Computed values

crystal, symmetry, system, experimental value, theory, remark, result
K2PbAs2 (potassium lead arsenide), #72, -, -, DFT (PBE), -, crystal density 3.926 g/cm^3; ⟨dNN⟩ 3.011 Å; cell parameter a 7.478 Å; length of lattice vector b 13.54 Å; lattice parameter c 7.271 Å; mean bond length between the Pb site and its 4 nearest neighbours 2.764 Å
HfScAuGa, F-43m, -, -, DFT-LDA, -, atomic volume 18 Å³ per atom
GeSb2S2Te2, #160, +2% biaxial strain parallel to (0001), -, rev-vdW-DF2, -, strain energy 5.462 meV/atom; average in-plane stress (tensile positive) 1.613 GPa
CuZn3Sn2, Pmm2, +1% biaxial strain in the (100) plane, -, DFT-LDA, -, atomic volume 18 Å³ per atom
ordered Hf0.5Ti0.5S2, -, "two-dimensional crystal, strained +2% along both in-plane axes", -, revTPSS, -, conduction band minimum below the vacuum level 5.6 eV
Pb2CuTeO6, #87, -1% biaxial strain parallel to (001), -, HSE06 hybrid DFT, -, max. atomic spin moment ms 0.763 μ_B
InAlO3 (indium aluminum oxide), #161, +4.5% biaxial strain parallel to (0001), -, LAK, -, computed minimum direct energy gap 2.555 eV
FeSb (iron monoantimonide), #194, -, -, MACE-MPA-0 (machine-learned potential), without LO-TO splitting, top zone-centre optical mode 203 cm^-1
VSn2S5Se, P3m1, "-2.4% uniaxial strain along [1-100], other dimensions held", -, HSEsol, -, magnetization M 0.1 Bohr magnetons per atom
Y2InPb5, I4/mmm, -, -, DFT (PBE), -, K0 49 GPa
HfNbS4 (hafnium niobium sulfide), -, "two-dimensional crystal, strained +1% along both in-plane axes", -, DFT (PBE), -, E_vac − EF 5.4 eV
ordered Ba0.5Sr0.5TiO3, #38, -, "Ba0.5Sr0.5TiO3 (alloy, Pm-3m): optical gap = 3.96 eV (film)", DFT (PBEsol), -, computed bandgap energy 1.8 eV